DFT results

Ba4Tl3InBiAs3 [Cm]
functional: HSE06
remark: doubtful: it includes the strain energy of another functional's geometry
energy of mixing from Ba4Tl3InAs4 and Ba4Tl3InBi4 in the Cm structure: 10.80 meV/atom